Computed values

With rMS-RPBEl, we obtain for trigonal Mo2SSe2Te in P3m1 (lattice fixed to that of Sn2SSe2Te) a total magnetic moment per atom of 0.67 μB per atom.

With HSE06, we obtain for orthorhombic Sr2LiSi in Amm2 a DOS within ~0.2 eV of EF of 0.638 states/eV per atom and an avg. Fermi velocity vF of 3.235 10⁵ m/s.